Computed values

Fe6ZrGe4 in R-3m was studied in r2SCAN+rVV10 (remark: not the ground state), where its density of states within about 0.4 eV of the Fermi level equals 0.476 states/eV per atom, its spin polarisation near the Fermi level equals -35.72 % and its largest spin moment on one atom equals 2.783 μB.
An iron substitutional on tantalum (Fe_Ta) in L12 TaRh3 in Pm-3m (1 in 8) was studied in r2SCAN, where its density of states within about 0.4 eV of the Fermi level equals 0.619 states/eV per atom, its spin polarisation near the Fermi level equals 4.60 %, its net spin moment of the cell equals 4.323 μB and its largest spin moment on one atom equals 3.562 μB.
A cobalt substitutional on aluminum (Co_Al) in Hf3AlN in Cmcm (1 in 6) was studied in N12 (remark: doubtful: the cell isn't fully relaxed), where its density of states within about 0.4 eV of the Fermi level equals 0.560 states/eV per atom.
Within HSE06, Pd3Au in I4/mmm is found to have a density of states within about 0.4 eV of the Fermi level of 1.028 states/eV per atom.
Within WC, a palladium substitutional on indium (Pd_In) in D019 Ni3In (1 in 6) is found to have a density of states within about 0.4 eV of the Fermi level of 1.253 states/eV per atom, a spin polarisation near the Fermi level of -30.33 %, a net spin moment of the cell of 4.885 μB and a largest spin moment on one atom of 0.303 μB.
A cobalt substitutional on aluminum (Co_Al) in Ti3AlC in C2/m (1 in 7) was studied in r2SCAN, where its density of states within about 0.4 eV of the Fermi level equals 0.586 states/eV per atom, its spin polarisation near the Fermi level equals 2.86 %, its net spin moment of the cell equals 1.489 μB and its largest spin moment on one atom equals 1.866 μB.
A zinc substitutional on aluminum (Zn_Al) (site 1 of 7) in MoAl4 in Cm (1 in 24) was studied in WC, where its density of states within about 0.4 eV of the Fermi level equals 0.407 states/eV per atom.
A neutral cobalt vacancy (V_Co) in ScIrCoB2 in I-4m2 (25-atom cell) was studied in PBEsol, where its density of states within about 0.4 eV of the Fermi level equals 0.460 states/eV per atom.
CaB4 in Pnma was studied in WC, where its density of states within about 0.4 eV of the Fermi level equals 0.035 states/eV per atom.
A neutral yttrium vacancy (V_Y) (site 2 of 2) in Y6SiTe3S2 in C2/m (36-atom cell) was studied in r2SCAN, where its density of states within about 0.4 eV of the Fermi level equals 0.353 states/eV per atom.
Within HSE06, Ba substituting for La in LaYbS3 in Cmcm (1 in 6) is found to have a density of states within about 0.4 eV of the Fermi level of 0.552 states/eV per atom.
A neutral germanium-on-carbon antisite defect (Ge_C) (site 1 of 3) in Ge8Si5C3 in Cm (48-atom cell) was studied in PBEsol, where its density of states within about 0.4 eV of the Fermi level equals 0.147 states/eV per atom.
W3VS7Se in P3m1 was studied in r2SCAN, where its density of states within about 0.4 eV of the Fermi level equals 0.117 states/eV per atom, its spin polarisation near the Fermi level equals -44.60 % and its largest spin moment on one atom equals 0.925 μB.
A neutral gallium-on-aluminum antisite defect (Ga_Al) in ZrGaAl2 in I4/mmm (36-atom cell) was studied in HSE06, where its density of states within about 0.4 eV of the Fermi level equals 0.257 states/eV per atom.
A neutral C interstitial in Hf6NbC7 in R-3m (42-atom cell) was studied in PBEsol, where its density of states within about 0.4 eV of the Fermi level equals 0.210 states/eV per atom.
Zn substituting for Si in Co3Si in I4/mcm (1 in 8) was studied in HISS (remark: doubtful: the cells may be in different spin or electronic states, so their differences needn't come from the stated change), where its density of states within about 0.4 eV of the Fermi level equals 0.155 states/eV per atom, its spin polarisation near the Fermi level equals 36.23 %, its net spin moment of the cell equals 37.84 μB and its largest spin moment on one atom equals 1.739 μB.
WRuCu2Al6 in C2 was studied in HSE06, where its density of states within about 0.4 eV of the Fermi level equals 0.356 states/eV per atom.
Within LDA, MgRuAs in P-62m is found to have a density of states within about 0.4 eV of the Fermi level of 0.478 states/eV per atom.
Within mBEEF, In2GaAsSb2 in F222 is found to have a density of states within about 0.4 eV of the Fermi level of 0.419 states/eV per atom.
The neutral palladium self-interstitial (Pd_i) in Ba4PdSeI2 in P2/m (32-atom cell) was studied in r2SCAN, where its density of states within about 0.4 eV of the Fermi level equals 0.599 states/eV per atom.
Within HSE06, a neutral Cu vacancy (8-fold site) in YCu3Al2 in Cmmm (36-atom cell) is found to have a density of states within about 0.4 eV of the Fermi level of 0.333 states/eV per atom.
Within PBEsol, a nickel substitutional on aluminum (Ni_Al) in RuPdGaAl in F-43m (25% Ni) is found to have a density of states within about 0.4 eV of the Fermi level of 0.577 states/eV per atom.
A lead substitutional on gallium (Pb_Ga) in BaAgGaGe2 in I-4m2 (1 in 5) was studied in HSE06, where its density of states within about 0.4 eV of the Fermi level equals 0.235 states/eV per atom.
A neutral copper vacancy (V_Cu) in MgZr4Cu in P4/mmm (24-atom cell) was studied in HSE06, where its density of states within about 0.4 eV of the Fermi level equals 0.609 states/eV per atom.
Within r2SCAN+rVV10, Hf2ZrTaFe8 in P3m1 is found to have a density of states within about 0.4 eV of the Fermi level of 0.598 states/eV per atom, a spin polarisation near the Fermi level of 8.31 % and a largest spin moment on one atom of 2.571 μB.
Fe2Pt in I41/amd was studied in PBEsol, where its density of states within about 0.4 eV of the Fermi level equals 1.083 states/eV per atom, its spin polarisation near the Fermi level equals -32.84 % and its largest spin moment on one atom equals 2.752 μB.
Within r2SCAN, the neutral bismuth self-interstitial (Bi_i) in NiBi2O6 in Pnnm (36-atom cell) is found to have a density of states within about 0.4 eV of the Fermi level of 0.214 states/eV per atom.
Within PBEsol, Zr3Ti3Ge2P in P-62m is found to have a density of states within about 0.4 eV of the Fermi level of 0.499 states/eV per atom.
Within LDA, α-TiAu is found to have a density of states within about 0.4 eV of the Fermi level of 0.581 states/eV per atom.
Within PBEsol, Pd5Ag2Te in I4mm is found to have a density of states within about 0.4 eV of the Fermi level of 0.481 states/eV per atom.
HfW2TiO8 in Imm2 was studied in rev-vdW-DF2, where its density of states within about 0.4 eV of the Fermi level equals 0.414 states/eV per atom.
Within r2SCAN+SOC, a thallium substitutional on indium (Tl_In) in Mg4Ag3In in P4/mmm (1 in 4) is found to have a density of states within about 0.4 eV of the Fermi level of 0.257 states/eV per atom.